| crystal | space group | system | method | remark | result |
|---|---|---|---|---|---|
| tantalum niobium tungsten carbide Ta2NbWC4 | P4mm | (1 1 0) facet, 11.1 Å film | DFT-HSE06 | - | work function φ 3.77 eV |
| LiYS2 | I41/amd | (101) surface, 9.7 Å film | DFT-HSE06 | - | nearest-neighbor distance averaged over all atoms 2.557 angstrom; film thickness t from the outermost nuclear positions 8.431 angstrom; shortest interatomic distance d_min 2.437 angstrom |
| pyrite-type ZnO2 | - | Cu substituting for Zn, 1 in 16 | AM05 | doubtful: it includes the strain energy of another functional's geometry | substitution energy E_sub 1.98 eV |
| magnesium lanthanum hafnium oxide MgLa2HfO6 | R-3 | (11-20) facet, 11.4 Å film | DFT-PBEsol | - | CBM depth below vacuum 2.03 eV |
| copper zirconium phosphide CuZrP2 | P4/nmm | Mn substituting for Cu, 1 in 8 | DFT-PBEsol | - | density of electronic states g(E) within roughly 0.4 eV on either side of the Fermi level 0.344 states/eV per atom; electron spin polarization in an energy window around E_F -15.57 %; total spin magnetic moment of the cell 2.397 μ_B; maximum site-projected spin moment 2.123 μ_B |
| Rh-Co compound Rh4Co5 | I4/mmm | (1 1 0) facet, 10.8 Å film | rMS-RPBEl | - | calculated bandgap 0.00 eV |
| CsKNa2Te2 | P4mm | - | DD-RSH-CAM | - | calculated largest E_g near the Fermi energy 3.283 eV; calculated occupied-unoccupied gap 3.283 eV |
| hafnium titanium niobium nitride HfTi4NbN6 | P3m1 | Mn substituting for Ti (site 1 of 4), 1 in 16 | DFT-r2SCAN | - | total spin magnetic moment of the cell 4.314 μ_B; maximum site-projected spin moment 3.969 μ_B |
| hafnium zirconium oxide HfZrO4 | I4_1/amd | (1 1 0) facet, 7.1 Å film | DFT (LDA) | - | ionization potential (IP) 5.43 eV |
| Zr-Ta-Ru-Ga compound ZrTa5Ru8Ga2 | P2/m | - | DFT-HSE06 | - | calculated bandgap 0.00 eV |
| barium magnesium antimonide BaMg2Sb2 | C2/c | neutral interstitial O atom, 40-atom cell | DFT-HSE06 | - | calculated largest E_g near the Fermi energy 1.475 eV; calculated occupied-unoccupied gap 1.475 eV |
| mercury zinc sulfide Hg2ZnS3 | Cmc2_1 | (0 1 0) facet, 7.0 Å film | DFT-PBEsol | - | CBM depth below vacuum 4.57 eV |
| Zn3Mg2Se2Te3 | Cm | - | DFT-HSE06 | - | calculated largest E_g near the Fermi energy 1.625 eV; calculated occupied-unoccupied gap 1.625 eV |
| barium indium oxide Ba2InO4 | I4/mmm | (0 0 1) facet, 19.8 Å film | DFT-PBEsol | - | density of electronic states g(E) within roughly 0.2 eV on either side of the Fermi level 1.212 states/eV per atom |
| GeSi3C3Sn(0 1 0) surface | Amm2 | 13.8 Å film | DFT-HSE06 | doubtful: it includes the strain energy of another functional's geometry | γ_surf 1.58 J/m² |
| Ti2FeRh2CuAl2 | P-4m2 | - | DFT-r2SCAN | - | unit cell dimension a 4.224 angstrom; lattice constant c 6.007 angstrom |